Computed values

amorphous phase of InGaZnO₄ (3 K/ps quench), In atom (bonded to 6 O; 2.77 Å from the defect) at interstitial H (charge +1; as a hydroxyl; nearest metals Zn at 2.4 Å, In at 2.6 Å, In at 2.7 Å, In at 2.8 Å and In at 2.8 Å) by HSE06 on r2SCAN geometries (remark: such values missed their lab check, which had only other elements; a learned potential made the glass) -> quadrupole coupling C_Q of ¹¹⁵In -217 MHz